monoclinic ordered In0.4Al0.2Ga0.4P0.8As0.2 (Cm) by r2SCAN meta-GGA -> average nearest-neighbor distance around Al (CN = 4) 2.387 Å, average nearest-neighbor distance around Ga (CN = 4) 2.397 Å
monoclinic ordered In0.8Al0.1Ga0.1P0.4Sb0.6 (C2) by r2SCAN meta-GGA -> average nearest-neighbor distance around Al (CN = 4) 2.577 Å, average nearest-neighbor distance around Ga (CN = 4) 2.582 Å
orthorhombic In2AlGa2P3S3 (Pmm2) by r2SCAN meta-GGA -> average nearest-neighbor distance around Al (CN = 4) 2.365 Å
monoclinic ordered In0.25Al0.125Ga0.625P0.75Sb0.25 (Pm) by r2SCAN meta-GGA -> average nearest-neighbor distance around Al (CN = 4) 2.517 Å, average nearest-neighbor distance around Ga (CN = 4) 2.473 Å
triclinic Al3Ga3P5As (P1) by HSE06 hybrid DFT -> average nearest-neighbor distance around Al (CN = 4) 2.382 Å
monoclinic Ba2CaAlGaP4 (Cm) by HSE06 hybrid DFT -> average nearest-neighbor distance around Al (CN = 4) 2.428 Å, average nearest-neighbor distance around Ga (CN = 4) 2.443 Å
monoclinic ordered In0.25Al0.625Ga0.125P0.75Sb0.25 (Pm) by r2SCAN meta-GGA -> average nearest-neighbor distance around Al (CN = 4) 2.474 Å, average nearest-neighbor distance around Ga (CN = 4) 2.517 Å
triclinic HgAlGaTe2Se2 (P1) by r2SCAN meta-GGA -> average nearest-neighbor distance around Al (CN = 4) 2.520 Å
monoclinic AlGa5Si6P6 (Cm) by HSE06 hybrid DFT -> average nearest-neighbor distance around Al (CN = 4) 2.364 Å, average nearest-neighbor distance around Ga (CN = 4) 2.381 Å
monoclinic ordered MgAl0.5In1.5Te4 (C2) by HSE06 hybrid DFT -> average nearest-neighbor distance around Al (CN = 4) 2.654 Å, average nearest-neighbor distance around In (CN = 4) 2.823 Å